orthorhombic Sc6SnS4 [Cmcm] by DFT-r2SCAN => average net Bader charge per Sc atom 1.45 e, average net Bader charge per Sn atom -1.99 e, average net Bader charge per S atom -1.68 e
rhombohedral Pr2NiCoO6 [R-3] by r2SCAN+U => average net Bader charge per Pr atom 2.22 e, average net Bader charge per Ni atom 1.36 e, average net Bader charge per Co atom 1.65 e, average net Bader charge per O atom -1.24 e
Sc6CuAu5 [Cmmm] by DFT-r2SCAN => average net Bader charge per Sc atom 1.63 e, average net Bader charge per Cu atom -1.04 e, average net Bader charge per Au atom -1.75 e
monoclinic Sr8AuGa2 [Cm] by DFT-r2SCAN => average net Bader charge per Sr atom 0.98 e, average net Bader charge per Au atom -2.45 e, average net Bader charge per Ga atom -2.68 e
trigonal ScHfCu2Ge2 [P3m1] by DFT-r2SCAN => average net Bader charge per Sc atom 1.52 e, average net Bader charge per Hf atom 1.50 e, average net Bader charge per Cu atom -0.49 e, average net Bader charge per Ge atom -1.02 e
tetragonal CsCl2 [I4/mmm] by r2SCAN+rVV10 => average net Bader charge per Cs atom 0.87 e, average net Bader charge per Cl atom -0.43 e
cubic Ba2CaRhO6 [Fm-3m] by DFT-r2SCAN => average net Bader charge per Ba atom 1.60 e, average net Bader charge per Ca atom 1.56 e, average net Bader charge per Rh atom 2.02 e, average net Bader charge per O atom -1.13 e
monoclinic C6H16N6O6 [P21/c] by r2SCAN+rVV10 => average net Bader charge per C atom 1.19 e, average net Bader charge per H atom 0.53 e, average net Bader charge per O atom -1.27 e, average net Bader charge per N atom -1.34 e
cubic Ca3Rh4Si4 [I-43m] by DFT-r2SCAN => average net Bader charge per Ca atom 1.40 e, average net Bader charge per Rh atom -1.36 e, average net Bader charge per Si atom 0.30 e
SnSiF6 [C2/c] by DFT-r2SCAN => average net Bader charge per Sn atom 1.72 e, average net Bader charge per Si atom 3.41 e, average net Bader charge per F atom -0.86 e
tetragonal Zr5SiSb2 [I4/mcm] by DFT-r2SCAN => average net Bader charge per Zr atom 1.02 e, average net Bader charge per Si atom -1.70 e, average net Bader charge per Sb atom -1.71 e
PbFCl-type LaSeF [P4/nmm] by DFT-r2SCAN => average net Bader charge per La atom 2.05 e, average net Bader charge per Se atom -1.21 e, average net Bader charge per F atom -0.84 e
orthorhombic Ag2ICl2 [Immm] by r2SCAN+rVV10 => average net Bader charge per Ag atom 0.61 e, average net Bader charge per I atom -0.10 e, average net Bader charge per Cl atom -0.56 e
ScHfRh2 [P4/mmm] by DFT-r2SCAN => average net Bader charge per Sc atom 1.59 e, average net Bader charge per Hf atom 1.60 e, average net Bader charge per Rh atom -1.60 e
triclinic C8H13CdCl2N5O4 [P-1] by r2SCAN+rVV10 => average net Bader charge per Cd atom 1.27 e, average net Bader charge per C atom 0.93 e, average net Bader charge per O atom -1.21 e, average net Bader charge per N atom -1.30 e, average net Bader charge per H atom 0.31 e, average net Bader charge per Cl atom -0.68 e
monoclinic C2H7N7O [P21/c] by r2SCAN+rVV10 => average net Bader charge per C atom 1.83 e, average net Bader charge per H atom 0.50 e, average net Bader charge per O atom -1.30 e, average net Bader charge per N atom -0.84 e
LaAmI4 [C2/c] by r2SCAN+rVV10 => average net Bader charge per La atom 1.40 e, average net Bader charge per Am atom 1.41 e, average net Bader charge per I atom -0.70 e
triclinic Zr13Fe2 [P-1] by DFT-r2SCAN => average net Bader charge per Zr atom 0.30 e, average net Bader charge per Fe atom -1.97 e
monoclinic Cs4HI2Br [P2/m] by r2SCAN+rVV10 => average net Bader charge per Cs atom 0.81 e, average net Bader charge per H atom -0.78 e, average net Bader charge per I atom -0.81 e, average net Bader charge per Br atom -0.83 e
tetragonal CuIn3P2S2 [P-4m2] by DFT-r2SCAN => average net Bader charge per Cu atom 0.52 e, average net Bader charge per In atom 1.09 e, average net Bader charge per P atom -0.97 e, average net Bader charge per S atom -0.92 e
cubic K2NpSnO6 [Fm-3m] by r2SCAN+U => average net Bader charge per K atom 0.85 e, average net Bader charge per Np atom 2.86 e, average net Bader charge per Sn atom 2.59 e, average net Bader charge per O atom -1.19 e
triclinic CuSn(BO3)2 [P-1] by r2SCAN+U => average net Bader charge per Cu atom 1.34 e, average net Bader charge per Sn atom 2.65 e, average net Bader charge per B atom 2.42 e, average net Bader charge per O atom -1.47 e
orthorhombic La2Mg3Sn4 [Cmce] by DFT-r2SCAN => average net Bader charge per La atom 1.39 e, average net Bader charge per Mg atom 1.46 e, average net Bader charge per Sn atom -1.79 e
orthorhombic BiAuO3 [Pnma] by r2SCAN+rVV10 => average net Bader charge per Bi atom 1.94 e, average net Bader charge per Au atom 1.13 e, average net Bader charge per O atom -1.03 e
hexagonal SrBi [P63/mmc] by r2SCAN+rVV10 => average net Bader charge per Sr atom 1.39 e, average net Bader charge per Bi atom -1.39 e
Ti5CuGa4 [P4/mmm] by DFT-r2SCAN => average net Bader charge per Ti atom 1.00 e, average net Bader charge per Cu atom -1.13 e, average net Bader charge per Ga atom -0.96 e
tetragonal VRh2Pd [P4/mmm] by DFT-r2SCAN => average net Bader charge per V atom 1.28 e, average net Bader charge per Rh atom -0.43 e, average net Bader charge per Pd atom -0.43 e
Sr6Te3Se2S [C2/m] by r2SCAN+rVV10 => average net Bader charge per Sr atom 1.50 e, average net Bader charge per Te atom -1.46 e, average net Bader charge per Se atom -1.52 e, average net Bader charge per S atom -1.55 e
monoclinic Mg5In12Sn2 [C2/m] by DFT-r2SCAN => average net Bader charge per Mg atom 1.41 e, average net Bader charge per In atom -0.52 e, average net Bader charge per Sn atom -0.39 e
BaCu2InS4 [I-42m] by DFT-r2SCAN => average net Bader charge per Ba atom 1.49 e, average net Bader charge per Cu atom 0.60 e, average net Bader charge per In atom 1.33 e, average net Bader charge per S atom -1.00 e
cubic Gd3Fe5O12 [Ia-3d] by r2SCAN+U => average net Bader charge per Gd atom 2.19 e, average net Bader charge per Fe atom 1.84 e, average net Bader charge per O atom -1.32 e
trigonal Y2Sc3S4 [P-3m1] by DFT-r2SCAN => average net Bader charge per Y atom 1.72 e, average net Bader charge per Sc atom 1.11 e, average net Bader charge per S atom -1.69 e